DFT results

triclinic Zn₂GaMg [P1̄] / N12 / computed band-gap energy: 0.00 eV
monoclinic BaSnZnSb₂ [Cc] / DFT (r2SCAN) / electronic density of states near the Fermi level (within about 0.4 eV): 0.116 states/eV per atom
Pd4Ni4Ge5Si3 [Pm] / DFT (r2SCAN) / lattice parameter a: 8.132 Å / cell parameter along the b axis: 3.461 Å / lattice constant c: 8.139 Å
SrRhAs [P63/mmc], La substituting for Sr, 1 in 8 / AM05 / electronic density of states near the Fermi level (within about 0.4 eV): 0.771 states/eV per atom
Hf4Zr2CN5 [C2/m] / SOGGA / electronic density of states near the Fermi level (within about 0.4 eV): 0.268 states/eV per atom
orthorhombic ScPdCu [Cmcm], (100) slab, thickness t = 8.5 Å / DFT (r2SCAN) / work function: 4.13 eV
monoclinic Pd₅Te [C2/m], (010) slab, thickness t = 7.9 Å / HSEsol (remark: doubtful: it includes the strain energy of another functional's geometry) / specific surface energy: 1.55 J m-2
Sc3RuGa2Al2Zn [Amm2] / hybrid DFT (HSE06) / electronic density of states near the Fermi level (within about 0.4 eV): 0.526 states/eV per atom / modulus of rigidity (Hill average): 52.35 GPa / polycrystalline Young's modulus (Hill): 133.7 GPa / highest Γ-point phonon frequency of the simulation cell: 357.1 cm⁻¹ / mixing enthalpy with respect to P6̄2m Sc₃RuGa₂Al₃ and P6̄2m Sc₃RuGa₂Zn₃: 0.936 meV per atom / polycrystalline Poisson's ratio ν (Hill average): 0.277
monoclinic Mg₄Ag₄Zn₇Ga [C2/m], closely spaced dopants / DFT-PBEsol (remark: doubtful) / pair association energy (negative favors association): 0.012 eV
tetragonal Ta₂Nb [I4/mmm] / TASK / electronic density of states near the Fermi level (within about 0.2 eV): 1.272 states/eV per atom / mean Fermi velocity ⟨vF⟩: 5.292 10⁵ m/s
SrRuZnP [P4/nmm] / PET-OMat-S (machine-learned potential) / formation enthalpy: -0.62 eV per atom
monoclinic Pb₃CdSnTe₅ [Cm], (010) slab, thickness t = 6.7 Å / hybrid DFT (HSE06) / nearest-neighbor distance averaged over all atoms: 2.895 Å / vertical distance between the film's topmost and bottommost nuclei: 4.647 Å / shortest interatomic contact: 2.696 Å
TaNbPd [P4/nmm], (100) surface, 8.2 Å film / WC (remark: doubtful: it includes the strain energy of another functional's geometry) / specific surface energy: 2.82 J m-2
BaSr2Zn3O6 [C2] / rigid-ion Morse (force field) / speed of sound (shear waves, polycrystal): 2.277 km s⁻¹ / θD from the mean sound velocity: 303.1 K
tetragonal Fe₇Co₅Ni₂ [P4/mmm], substitutional Pt impurity at the Fe site (site 4 of 4), 14.3% Pt-doped / hybrid DFT (HSE06) / electronic density of states near the Fermi level (within about 0.4 eV): 0.220 states/eV per atom / spin polarisation near the Fermi level: 1.42 % / cell spin magnetic moment: 30.71 Bohr magnetons / highest spin magnetic moment among all atomic sites: 3.407 Bohr magnetons
Co4Ni3 [P63/m], (0001) surface, 5.9 Å film / DFT-PBEsol / work function: 5.16 eV